A two-dimensional (2D) nanosheet of BiSbSeTe2 was studied in r2SCAN+D3(BJ) (remark: doubtful), where its ionization potential equals 5.39 eV.
A sheet of Hf4SeS3Te4 (+2% biaxial strain in its plane) was studied in DFT (PBE), where its ionization potential equals 4.82 eV.